{"formula": "aqueous Si(NH2)3-N(CH3)SiH3 + HF + H3O⁺ reaction (Si–N cleavage, SiCN cluster model)", "case": "3 additional explicit water molecules, 1 M preassociated etchant, associative pathway", "xc": "r²SCAN-D4/SMD//B3LYP-D4", "remark": "this method missed its lab check; in ωB97M-V/SMD it lies below a neighboring minimum, so is no barrier from that side", "free energy of the fifth transition state (hydrogen transfer) with respect to the isolated reactants at 25 °C [kJ mol⁻¹]": -135.0}
{"formula": "Si–N bond-breaking reaction of Si(NH2)2(OH)-NHSiH3 (a cluster representing silicon nitride) with HF and acetic acid in water", "case": "3 additional explicit water molecules, 1 M preassociated etchant, associative pathway", "xc": "ωB97M-V/C-PCM//B3LYP-D4", "remark": "this method missed its lab check", "Gibbs free energy change from the isolated reactants to the fifth transition state, which involves 2 hydrogen transfers, at 25 °C [kJ mol⁻¹]": -32.1, "free-energy difference at 25 °C (fifth intermediate, an adduct, minus separated reactants) [kJ mol⁻¹]": -78.4, "TS6 Gibbs energy vs. free reactants (Si-N bond rupture, 25 °C) [kJ mol⁻¹]": -62.5, "free energy of the product complex with respect to the isolated reactants at 25 °C [kJ mol⁻¹]": -99.0}